Calculated properties

Compound  Case  Method  Remark  Result
α-cristobalite SiO2(101) with 4.9 Q3 silanols (single Si-OH) per nm²  reaction O-H* + CoCl2(tmeda) → O-CoCl(tmeda)* + HCl (first ligand exchange; tmeda = tetramethylethylenediamine), 1.63 nm² cell  r2SCAN+rVV10  the saddle may be that of another motion  ΔE_ZPE of the intrinsic activation barrier (adsorbed state → TS) -0.11 eV; zero-point energy correction to the transition-state energy relative to the separated reactants -0.11 eV
(0001) surface of β-Si3N4 covered with NH2 (6.0 nm⁻²) and NH (6.0 nm⁻²)  reaction N-H* + [Cu(iPr-amd)]2 → N-Cu2(iPr-amd)* + HiPr-amd (first ligand exchange; iPr-amd = N,N'-diisopropylacetamidinato), 1.50 nm² cell  r2SCAN+rVV10  crowded by its periodic images  ΔZPE‡ relative to the adsorbed pre-reaction complex -0.13 eV; zero-point energy correction to the transition-state energy relative to the separated reactants -0.13 eV
Ge(100)-(2×1), with one H on each dimer atom  etch step (*Ge)2(*GeH)Ge(NH2) + H2O(g) → (*Ge)2Ge(NH2)(OH) + *GeH2 (H2O breaking the Ge-Ge dimer bond), 1.28 nm² cell  r2SCAN+rVV10  -  vibrational zero-point correction to ΔE‡ with respect to the pre-reaction adsorption complex -0.05 eV; ZPE correction to the transition-state energy relative to the separated reactants 0.04 eV; zero-point energy correction to the adsorption energy prior to reaction 0.09 eV; ΔE_ZPE for forming the product from the separated reactants -0.02 eV
H-terminated Si0.5Ge0.5(100)-(2×1) with one H per dimer atom  etch step Cl2(g) → Cl (on a further Si) + Cl (on the site's neighbour Si), with the surface's Si-Si parted, and Si-H formed (the first reaction of Cl2 near the Si-Si back bond of (*GeH)(*Si)2SiH), near the site: one Si that starts bonded to Si at 2.35, Ge at 2.38, Ge at 2.40 and Ge at 2.41 Å, 1.22 nm² cell  r2SCAN+rVV10  one random arrangement of the alloy  vibrational zero-point correction to ΔE‡ with respect to the pre-reaction adsorption complex -0.01 eV; ZPE correction to the transition-state energy relative to the separated reactants -0.01 eV; zero-point energy correction to the adsorption energy prior to reaction 0 eV; ΔE_ZPE for forming the product from the separated reactants 0.02 eV
bare GaN(10-10) slab  etch step CHF3(g) → CF2 (near the surface, with no covalent bond to it) + F (on 1 Ga) + H (on 1 N) (CHF3 breaking its C-F bond), 0.99 nm² cell  r2SCAN+rVV10  other bonds change too  vibrational zero-point correction to ΔE‡ with respect to the pre-reaction adsorption complex -0.19 eV; ZPE correction to the transition-state energy relative to the separated reactants -0.17 eV
a-Al2O3 with 7.2 OH/nm²  etch step *Al + *OH + HF(g) → *Al-F + H2O(g) (HF turning OH into H2O), 1.11 nm² cell  r2SCAN+rVV10  one patch of a glass that a learned potential made; other bonds change too; the surface is metastable, as it has a lower form  change in zero-point energy from the adsorbed state to the transition state 0.00 eV; zero-point energy correction to the transition-state energy, relative to the separated reactants 0.12 eV; ZPE correction to the adsorption energy before reaction 0.12 eV; ΔZPE of reaction (separated reactants → separated products) 0.12 eV
AlN(0001) with three F for every four top Al atoms  ligand transfer F* + Hacac → acac* + HF, which hands acac to a top Al atom (originally bonded to 3 N and 3 F), 1.33 nm² cell  r2SCAN+rVV10  the polar slab has an unscreened field  change in zero-point energy from the adsorbed state to the transition state -0.06 eV; zero-point energy correction to the transition-state energy, relative to the separated reactants -0.03 eV; ZPE correction to the adsorption energy before reaction 0.03 eV